clean amorphous InGaZnO4 surface, reaction AlMe2(OiPr) → AlMe(OiPr)* + Me* (dissociative adsorption), periodic cell with a 1.16 nm² cross section by r²SCAN+rVV10 (remark: one patch of a glass that a learned potential made) -> TS bond length of the new Al-O bond 1.71 Å, TS bond length of the new C-Zn bond 2.11 Å, saddle-point distance R(Al···C) of the bond broken in the reaction 2.19 Å, lower limit for the imaginary reaction-coordinate frequency of the activated complex 395 cm^-1
V_O filled by one H in amorphous In-Sn-O, In:Sn = 1:1, averaged over sites, Fermi level at EC, chemical potentials from ½O2 and ½H2 by DD-PBE0 (remark: a learned potential made the glass; not checked against measurements) -> formation energy in charge state +1 2.97 eV
the reaction Ti(N(CH3)2)4(g) + 9/4 [AlH(CH3)2]2(g) → Al3Ti(s) + 3/2 Al(CH3)3(g) + 4 CH3NCH2(g) + 2 H2(g) + 9/2 CH4(g) by r²SCAN+rVV10//rev-vdW-DF2 (remark: this method missed its lab check, putting depositions too far uphill) -> ΔE_elec of reaction 3.90 eV, Gibbs free energy of reaction at 200 °C and 1 bar partial pressure of each gas -1.89 eV, Gibbs free energy of reaction at 300 °C and 1 bar partial pressure of each gas -2.99 eV, Gibbs free energy of reaction at 400 °C and 1 bar partial pressure of each gas -4.09 eV
the reactant complex of the gas-phase oxidative addition Rh(acac) + SiHCl3 → RhH(SiCl3)(acac), triplet; acac: acetylacetonate by ωB97X-D3(BJ) (remark: a ground state's spin is unsure) -> entropy minus the summed entropies of the isolated reactants, all at 1 bar and 298 K -168.6 J/(mol K)
V_Ga near the interface of pseudomorphic Al0.5Ga0.5N on GaN(0001), GaN (0001) Ga-face against Al0.5Ga0.5N, interface 1, 6.2 Å into GaN, site bonded to 4 N by HISS (remark: one site in one model; the defect moves or rebonds away from this site; the same calculation in HSE06 missed its lab check) -> (+4/+3) charge transition level above the VBM of GaN 0.54 eV, (+3/0) charge transition level above the VBM of GaN 1.01 eV
near-interfacial V_O in an amorphous La2O3/SiO2 bilayer, both layers amorphous, 0.5 Å from interface 1 on the amorphous La2O3 side by r²SCAN (remark: one site in one model; a metastable level in HSE06; a nearby site is lower; a lower state of another sort isn't counted; includes a wider rearrangement of the stack; a lower structure may be missing; the same calculation in HSE06 missed its lab check) -> E(+2/+1) − EV, with EV of amorphous La2O3 2.74 eV
bimolecular gas-phase exchange Rh(CH2CHCH2)(CO)2 + SiCl(CH3)3 → RhCl(CO)2 + Si(CH2CHCH2)(CH3)3 by ωB97X-D3(BJ) -> ΔSTS (298 K, 1 bar, singlet, step 2 of 2, vs. separated reactants) -195.0 J/(mol K), zero-point vibrational energy (ZPVE) of the transition state relative to the separated reactants for singlet step 2 of 2 7.3 kJ/mol
TiN(100) slab, bare before N was replaced by 2 O at 8.4 per nm², recoil ejection of Ti from the surface, Ti sitting 0.61 Å below the top atom, 4-fold coordinated to substrate O, one run after a 15.6 eV kick straight out along the normal, lateral cell area 0.71 nm², 0 K by r²SCAN molecular dynamics -> potential energy change ΔV at 64.12 fs along the trajectory 10.29 eV, potential energy change ΔV at 80.74 fs along the trajectory 11.35 eV, potential energy change ΔV at 97.58 fs along the trajectory 11.56 eV, potential energy change ΔV at 120.04 fs along the trajectory 12.17 eV, potential energy change ΔV at 142.49 fs along the trajectory 12.65 eV, potential energy change ΔV at 167.75 fs along the trajectory 12.72 eV
amorphous oxide of In and Zn in the atomic ratio 2:1, O atom (bonded to 4 In; 3.09 Å from the defect) at interstitial H (charge +1; as a hydroxyl; nearest metals In at 2.6 Å, In at 2.6 Å, In at 2.7 Å, Zn at 2.8 Å and Zn at 2.9 Å) by r²SCAN (remark: not checked against measurements; a learned potential made the glass; without the cell's charged background, about 0.2 eV higher per unit of positive charge; with the core hole its sign may differ) -> initial-state oxygen 1s core-electron binding energy minus its mean value in the film without defects 0.12 eV, ΔEB(O 1s, initial state) with respect to the same site in the defect-free cell 0.17 eV
bare Ir(111), ordered monolayer of the sulfonic acid C12H26O3S (R-SO3H → RSO3* + ½ H2, R = dodecyl) by rev-vdW-DF2 (remark: this kind of calculation missed its lab check) -> surface coverage that minimizes the energy per molecule (out of 3.93, 4.49 and 5.24) 3.93 molecules/nm²
C (space group Fd-3m), Mg on C's site next to a vacancy of C, net spin 2 μB at charge -2 and 1 μB at charge -3 by r²SCAN (remark: an unsure charge correction; this method missed its lab check) -> trap level Et − Ev (2-/3-) 3.79 eV, trap depth Ec − Et (2-/3-) 0.57 eV
bare Ru(0001), band of the bend of CH bonded to two C and Ru (the 6th highest in wavenumber of 6 such; 2 modes per cell) at the reacting site before the step C5H5* + H* → CpH (earlier: CpH dissociates at a bond to H), 1.0 nm² cell by rev-vdW-DF2 (remark: such values missed their lab check in r2SCAN+rVV10) -> harmonic vibrational frequency (intensity-weighted average) 726 cm^-1
amorphous indium gallium zinc oxide with an atomic ratio of In:Ga:Zn = 3:1:1, O atom (bonded to 2 In and 1 Ga at 1.86 to 2.08 Å), pristine structure from quench run 7 by r²SCAN with semicore states (remark: such values missed their lab check; a learned potential made the glass) -> oxygen-17 quadrupolar coupling C_Q 6.23 MHz
bare Cu(111) surface, C atom (bonded to 3 H and N; one of 2 alike) of intact adsorbed SiH3(NMe2), adsorption density 1.14 nm⁻² by RPBE ΔSCF on r²SCAN+rVV10 geometries (remark: not checked against measurements) -> core-level C 1s binding-energy shift (relative to C bonded to 3 H and N in gaseous SiH3(NMe2), after adding the adsorbate-free surface's work function) -1.18 eV
bare Si(100), with buckled dimers (p(2×2)), band of the symmetric C-H stretch of CH3 bonded to N (5 modes per cell) at the reacting site after the step HfCp(NMe2)3 → Hf(C5H5)(NMe2)2* + NMe2*, 1.2 nm² cell by PBEsol (remark: not checked against measurements; the product may have lower forms; rough, from few k-points) -> sum of the two in-plane components of the infrared intensity per cell 130 km/mol
otherwise clean GaAs(110) surface, reaction In(CH3)2* → InCH3* + CH3(g) (desorption of a radical) at a surface As atom, 1.35 nm² slab cell by rev-vdW-DF2//r²SCAN+rVV10 (remark: not checked against measurements) -> E_des 2.12 eV